Crystal  System  Method  Remark  Al 2p XPS binding energy shift from the pristine host (initial-state approximation, one atom 3.5 Å away from the defect center) [eV]  Aluminum 2p initial-state core-level shift (CLS) in binding energy with respect to the pristine crystal, for the one atom with the lower value among 2 inequivalent types 4.1 Å from the center of the defect [eV]  Mean Al 2p BE shift vs. defect-free bulk in the initial-state approximation (3 atoms 4.1 Å from the defect centre, higher-valued of 2 groups at this distance) [eV]  Al 2p XPS binding energy shift from the pristine host (initial-state approximation, one atom 4.2 Å away from the defect center) [eV]  Aluminum 2p initial-state core-level shift (CLS) in binding energy with respect to the pristine crystal, for the one atom with the lower value among 2 inequivalent types 4.7 Å from the center of the defect [eV]  Initial-state chemical shift of the aluminum 2p binding energy, referenced to the perfect lattice, for the atom with the higher value of 2 distinct kinds lying 4.7 Å from the centre of the defect [eV]
w-aluminium nitride  Ge–Ca complex (GeAl–CaAl), charge 0  r2SCAN  such values missed their lab check, which had only other elements  -0.23  -0.29  0.22  -0.31  -0.32  -0.04